When HfSe₂(100) in Fd3̄m is calculated with RPBE, the DFT-RPBE adsorption energy E_ads of H is 0.42 eV.

When the (201) surface of Co3B in Pnma is calculated with r2SCAN, the γ_surf is 2.6 J m-2.

When BiHoSr₂O₆ in P2₁/c is calculated with r2SCAN, the V/N is 15 Å^3/atom.

We ran r2SCAN on ZnNi₆W(021) in Cmmm and found that its γ_surf is 2.5 J m-2.